Simulation summary

crystal; system; method; remark; solute-to-nearest-Ni distance for the Ti solute [Å]; solute-to-nearest-Si distance for the Ti solute [Å]; solute-to-nearest-C distance for the Ti solute [Å]; solute-to-nearest-Al distance for the Ti solute [Å]; Bader charge of solute Ti [e]; magnetic moment of the Ti solute (Hirshfeld) [μB]
Ti substituting for Al at the coincidence interface of NiAl(110) with Si-terminated 3C-SiC(111); most stable site, one solute atom per 1.16 nm², matched at 10:14 surface cells, rotated by 10.9°, SiC strained by 1.4% and -0.6%; DFT-r2SCAN; an idealized interface, with no sites tried inside the SiC; 2.42; 2.59; 2.66; 2.88; 1.42; 0.00